Simulation summary

## V$_{3}$TiB$_{4}$ (#25)
r²SCAN results
C11: 620 GPa
C12: 135 GPa
C13: 78.3 GPa
C22: 500 GPa
C23: 128 GPa
C33: 594 GPa

## BiIn$_{2}$CoLa (#123)
r2SCAN+rVV10 results
C11: 139 GPa
C12: 42.6 GPa
C13: 39.1 GPa
C33: 113 GPa
C44: 23.1 GPa
C66: 11.2 GPa